Simulation summary

* non-crystalline InGaZnO4 formed by cooling at 270 kelvin per picosecond, O atom (of a hydroxyl; neighbours In at 2.15 Å (which has 6 O), In at 2.23 Å (5 O); H at 0.963 Å; 0.96 Å from the defect) at interstitial H (charge -1; as a hydroxyl; nearest metals In at 2.7 Å, In at 2.8 Å, Ga at 3.2 Å, In at 3.5 Å and Zn at 3.5 Å): HSE06 ΔSCF on r2SCAN geometries (remark: a learned potential made the glass; it may ionize in a larger cell; metals trap two of the electrons, and in HSE06 such forms are almost never as stable as charge +1; without the cell's charged background, about 0.2 eV higher per unit of positive charge) O 1s core-level binding energy shift relative to the O average in the defect-free film 0.56 eV
* HfO2 on In3GaZn2O8 (both amorphous), Ga atom (bonded to 4 O at 1.82 to 1.86 Å; 6.9 Å into the amorphous In3GaZn2O8 from the interface) in a stack: HSE06 hybrid DFT (remark: one small model of the interface) ground-state intrinsic atomic orbital (IAO) charge on the gallium atom 1.02 e
* Td-NbIrTe4 (space group Pmn21, orthorhombic), r2SCAN-relaxed structure, a < b < c: r2SCAN + spin-orbit coupling (remark: without dispersion, so weakly bound layers or chains may lie too far apart; its Fermi surface is small, so slight doping could change this greatly) specific Sharvin conductance, (111) plane 0.0568 ×10¹⁵ S/m²
* α-MoTe2, point defect B(Te): r2SCAN+rVV10 (remark: this charge state isn't settled) nearest-neighbor B-Mo distance (charge state +1) 2.08 Å, distance of the B atom from the lattice site, charge +1 1.15 Å
* Si-I, C(Si)-F(i), charge 0, spin 1/2, about Cs symmetry, nucleus: Si with 4 Si at 2.35 to 2.39 Å, 5.14 Å from the atom with the most spin: HSE06 hybrid DFT (remark: this charge is never the stable one; probably depends on the cell's size; the isotropic part lacks core polarization) ²⁹Si HFC Axx (principal value of smallest magnitude) -48.1 MHz, median-magnitude eigenvalue of A(²⁹Si) -48.4 MHz, ²⁹Si A-tensor eigenvalue of greatest magnitude -53.6 MHz
* wurtzite Al0.83Sc0.17N containing 4.17 at.% lanthanum relative to total cations, stress-free, one Al38Sc8La2N48 SQS, homogeneous ferroelectric reversal along the path through the layered-hexagonal nonpolar reference: HSE06 on r2SCAN+rVV10 geometries (remark: not checked against measurements) ferroelectric switching barrier 200.7 meV per formula unit
* Ta adatom on Al(111), non-reacted adsorption configuration: r2SCAN+rVV10 (remark: this method missed its lab check) single-atom adsorption strength relative to the gas-phase atom (higher = more strongly bound) 4.30 eV
* the gas-phase dissociative ionization e⁻ + WF → W + F⁺ + 2 e⁻: CCSD(T)//ωB97X-D3(BJ) (remark: not checked against measurements; a ground state's spin is unsure) minimum energy thermochemically required for the reaction at 0 K 22.67 eV
* short-circuited Pt(111)/wurtzite Al0.67Sc0.33N(0001)/Pt(111) capacitor, 8 cation planes thick, ordered alloy with zigzag chains of the rarer cation, fcc Pt strained to fit the film, abrupt single-domain model, with 1/3 N added for each outermost cation at its top interface: RPBE on r2SCAN+rVV10 geometries (remark: not checked against measurements) difference in average electron barrier height of the two interfaces (polarization up minus down) -0.19 eV, net energy change on reversing the polarization from down to up -0.26 J m⁻²
* α-quartz SiO2 (space group P3221, trigonal), C(O)-H(i), total magnetic moment 0 μB for q = +1 and 1 μB for q = 0: DD-r2SCAN ΔQ in the one-dimensional configuration coordinate diagram (+1/0) 1.80 amu^½ Å, max. atomic displacement, +1/0 0.15 Å
* amorphous Si3N4 with 4.3 NH2 and 4.3 NH per nm², thiophene adsorbed, 1.16 nm² cell, gas at 10 Pa: transition-state theory on optB88-vdW//r2SCAN+rVV10 (remark: not checked against measurements; one patch of a glass that a learned potential made; the slab has a lower form) log10 of the equilibrium fractional coverage by the intact molecule at 250 °C, ignoring reactions -6.4
* a-Al2O3 with an OH site density of 7.2 sites/nm², reaction WF6 → WF5* + F* at a full inhibitor layer of aniline (bound by aniline + OH* → C6H6N* + H2O; 4.5 per nm²), less one molecule per cell,, simulation cell cross-section 1.11 nm²: rev-vdW-DF2//r2SCAN+rVV10 (remark: not checked against measurements; one patch of a glass that a learned potential made; the slab has a lower form) reaction energy from the separated reactants to the adsorbed products -0.13 eV
* MoCl5(ads) → MoCl4(ads) + Cl(ads) on Mo(110) at a B precoverage of 23.2 nm⁻², cell cross-section 1.12 nm^2: harmonic transition-state theory on r2SCAN+rVV10//rev-vdW-DF2 (remark: the same calculation in rev-vdW-DF2 missed its lab check on clean surfaces' barriers; the saddle is mainly another motion than the bond's breaking; further bonds break past the saddle) base-10 logarithm of the forward reaction rate constant in s⁻¹ at 200 °C 9.2, base-10 logarithm of the forward reaction rate constant in s⁻¹ at 300 °C 9.7, base-10 logarithm of the forward reaction rate constant in s⁻¹ at 400 °C 10.1, log10 of the reactive sticking probability at 300 °C 0.0
* [Ru(H2NSO3)(H2O)5]²⁺ complex in water, octahedral, doublet, ligand bound by 1 amide N; ligand, in any protonation state: sulfamate: B3LYP-D4/C-PCM with no outer waters bond length from Ru to the ligand's amide N 2.120 Å, min. Ru–water bond length 2.018 Å, length of the longest ruthenium–water bond 2.115 Å
* pseudomorphic Nb film on Pd(111): r2SCAN+rVV10 (remark: this method missed its lab check on wetting; the slab's magnetism may be an artefact) film growth energy per atom for ML 1 with unstrained bulk metal as the reference (negative sign = wetting) 0.20 eV, layer 2 addition energy per atom, relative to the equilibrium bulk metal 0.11 eV, layer 3 addition energy per atom, relative to the equilibrium bulk metal 0.30 eV, Δγ = (EML/sub − E_sub − N E_bulk)/A 0.48 J m⁻², cohesive energy per atom of the first monolayer on the substrate, including film–substrate bonding, vs. free atoms (positive = bound) 6.56 eV, overlayer-to-subsurface energy difference per atom, E_sub − E_surf, for the first ML capped by one substrate layer -0.99 eV
* Si0.5Ge0.5(001)-2×1:H (termination intact outside the reaction site), band of the antisymmetric deformation of SiH3 bonded to Si (4 modes per cell) at the reacting site after the step Si2H6(g) → SiH3* + SiH3* (at the two atoms of one dimer (bare Si and bare Si)), supercell cross-section 2.5 nm²: rev-vdW-DF2 (remark: not checked against measurements; the product may have lower forms) out-of-plane IR intensity per cell 5.4 km/mol
* amorphous In-Ga-Zn-O (In:Ga:Zn = 3:2:1), In atom (bonded to 6 O; 3.07 Å from the defect) at an O vacancy holding two H (charge +2; as one H on metal and a hydroxyl; the missing O was bonded to 2 In, 1 Ga and 1 Zn; nearest metals Ga at 1.9 Å, Zn at 2.4 Å, In at 2.7 Å, In at 3.0 Å and In at 3.7 Å): HSE06 on r2SCAN geometries (remark: such values missed their lab check, which had only other elements; a learned potential made the glass; the sign means little, as η is near 1) ¹¹⁵In NQCC (C_Q) 309 MHz
* clean iridium (111) surface, ordered monolayer of the phosphonic acid C12H27O3P (R-PO(OH)2 → RPO3H* + ½ H2, R = dodecyl), 3.93 molecules/nm², 1 per cell: rev-vdW-DF2 (remark: this kind of calculation missed its lab check) SAM thickness (uncoated surface's top atom to molecules' top atom, H atoms excluded) 13.3 Å
* Cl in place of one Ru atom 0.3 Å below the Ru(10-11) surface, Cl relaxes off the site: RPBE on rescaled rev-vdW-DF2 geometries (remark: the same calculation in rev-vdW-DF2 missed its lab check on pure metals) incorporation energy of Cl in place of Ru (Cl supplied by gaseous HCl minus ½ H2, displaced atom going to crystalline Ru) -0.13 eV, segregation energy relative to the equivalent site 4.4 Å below the surface (negative if this site is favored) -5.00 eV
* gas-phase reaction AlH2(iPr-amd) → AlH2(CH3) + CH3CH(CH3)NCNCH(CH3)CH3, iPr-amd: N,N'-diisopropylacetamidinate: rev-vdW-DF2//PBE0-D3(BJ) (remark: not checked against measurements) ΔH_rxn at 298 K 252.9 kJ/mol
* glassy In2O3, O atom (of a hydroxyl; neighbours In at 2.18 Å (which has 5 O), In at 2.19 Å (5 O), In at 2.29 Å (7 O); H at 1.001 Å; 1.0 Å from the defect) at interstitial H (charge +1; as a hydroxyl; nearest metals In at 2.5 Å, In at 2.5 Å, In at 2.7 Å, In at 2.8 Å and In at 2.9 Å): r2SCAN meta-GGA (remark: not checked against measurements; a learned potential made the glass; without the cell's charged background, about 0.2 eV higher per unit of positive charge; with the core hole its sign may differ) initial-state contribution to the O 1s binding energy shift from the average over O atoms in the defect-free film 0.74 eV, defect-induced initial-state shift in the O 1s binding energy of the same atom 1.27 eV
* Ge-alloyed polar Pca2₁ Hf0.5Zr0.5O2 with Ge on 6.25% of cation sites, (111) film with εxx = εyy = +2% in the film plane, one Hf15Zr15Ge2O64 SQS supercell, all polar units switched together via the tetragonal phase: DFT (PBEsol) (remark: the same calculation in r2SCAN+rVV10 missed its lab check; the tetragonal structure is distorted; real films switch at far lower fields) forward intrinsic coercive field (maximum-slope estimate from the switching path) 10.1 MV/cm, intrinsic switching field from the maximum slope of the energy path, backward 6.0 MV/cm
* hydroxylated (-111) face of monoclinic-phase HfO2 bearing 2.3 terminal and 2.3 bridging OH groups per square nanometer, Si atom (in C8H11O2Si; bonded to 2 O and C, and to 2 O of the surface) of the adsorbed product of the step O-H* + SiPh(OMe)3 → O-SiPh(OMe)2* + MeOH, surface concentration Γ = 0.76 nm⁻²: HSE06 ΔSCF on r2SCAN+rVV10 geometries (remark: its lab check passed, but had no case like this; the product may have lower forms) silicon 2p3/2 ionisation energy referred to the adsorbate-free surface's vacuum level after calibration against a single measured line 106.80 eV
* wurtzite AlN alloyed with B at 16.7% of cation sites, with B filling contiguous (0001) planes in turn, stress: 0, cell: Al40B8N48, polarization reversal path: lowest found without constraints, formula units switched: 48: DFT-LDA (remark: not checked against measurements) ferroelectric switching barrier 82.3 meV per formula unit
* bare W(110) versus amorphous HfO2 with 6.7 OH per nm², initial uptake of (cyclopentadienyl)tris(dimethylamido)zirconium with no inhibitor, precursor at 10 Pa: transition-state theory on r2SCAN+rVV10 (no better than guessing on published processes) (remark: this method missed its lab check on sticking probabilities; first steps on ideal surfaces, not a film's selectivity; one patch of a glass that a learned potential made; this approach missed its lab check on selectivity; uptake on HfO2 may be too high; uptake on W(110) may be too high) base-10 logarithm of the uptake rate on W(110) relative to HfO2 at 150 °C 0.0, base-10 logarithm of the uptake rate on W(110) relative to HfO2 at 250 °C 0.0, base-10 logarithm of the uptake rate on W(110) relative to HfO2 at 350 °C 0.0
* gas-phase dissociation GaMe2(NiPr2) → GaMe(NiPr2) + CH3: ωB97M-V//ωB97X-D3(BJ) (remark: not checked against measurements) bond dissociation energy D_0 3.30 eV
* tetragonal (P42/nmc) HfO2 with Al on 12.5% of the cation sites and compensating vacancies on 3.12% of the O sites, stress-free, one quasi-random Hf28Al4O62 cell: r2SCAN+rVV10 (remark: the tetragonal cell is distorted, and is tetragonal only on average) average effective coordination number of Al 4.4, average length of bonds to Al 1.823 Å, average effective coordination number of Hf 6.5, average length of bonds to Hf 2.124 Å, average effective coordination number of O 3.1, average length of bonds to O 2.076 Å
* perovskite phase of NaTaO3, (001) film at -3% biaxial strain, space group Pna21: HSE06 on r2SCAN+rVV10 geometries (remark: not checked against measurements) calculated VBM–CBM gap 4.41 eV
* isolated neutral Li–Hg atom pair, lowest electronic state found, classical scattering, repulsive part of the potential, vs. center-of-mass energy: scalar-relativistic MP2 (remark: not checked against measurements) elastic momentum-transfer cross section Qm at 100 eV 2.38 Å², elastic momentum-transfer cross section Qm at 300 eV 1.25 Å², elastic momentum-transfer cross section Qm at 1000 eV 0.555 Å²
* the reaction Co(CO)(NO)* → Co(CO)* + NO* on Al/Co-terminated CoAl(110): harmonic transition-state theory on r2SCAN+rVV10//rev-vdW-DF2 (remark: the same calculation in rev-vdW-DF2 missed its lab check on barriers; the energy of spin polarization is rev-vdW-DF2's; the saddle has no imaginary mode on a rigid slab; may be too high, as its change with spin is borrowed; the slab's lower magnetic state isn't used) base-10 logarithm of the forward reaction rate constant in s⁻¹ at 200 °C 6.3, base-10 logarithm of the forward reaction rate constant in s⁻¹ at 300 °C 7.5, base-10 logarithm of the forward reaction rate constant in s⁻¹ at 400 °C 8.3, log10 of the reverse reaction rate per site in s⁻¹ at unit coverages and 300 °C 11.4
* gaseous Co(CO)(NO), name: carbonyl(nitrosyl)cobalt: binary-encounter-Bethe (BEB) theory on Hartree-Fock orbitals with an ωB97M-V threshold (remark: not checked against measurements; its ionization threshold is unsure; Hartree-Fock's electronic state may differ from DFT's; spin-contaminated) maximum total EI cross section 8.09 Å², peak position of the electron-impact ionization cross section 104 eV
* the reaction SiHCl3* → SiHCl2* + Cl* on Ru/Si-terminated CsCl-type RuSi(110): harmonic transition-state theory on RPBE//rev-vdW-DF2 (remark: it probably has a faster way to split; DFT didn't follow the whole path) log10 of the reverse reaction rate per site in s⁻¹ at unit coverages and 300 °C -3.7, log10 of the reactive sticking probability at 300 °C -17.2